When an O atom (bonded to 2 In and 1 Zn at 1.93 to 2.09 Å) in a-InGaZnO4 (cooling rate 3 K/ps) (quenched structure 6, no defects) is calculated with r2SCAN with semicore states (remark: such values missed their lab check; a learned potential made the glass), the ¹⁷O quadrupole coupling C_Q (eQV_zz/h) is 3.89 MHz.
When InSb (F-43m) with Bi on 1.56% of the Sb sites (2.3×10²⁰ cm⁻³) (periodic array of neutral dopants, at the undoped r2SCAN+rVV10 lattice, no spin-orbit coupling) is calculated with LAK on r2SCAN geometries (remark: the same calculation in HSE06 missed its lab check), the computed bandgap shift upon doping, measured between the host-like band edges is -0.025 eV.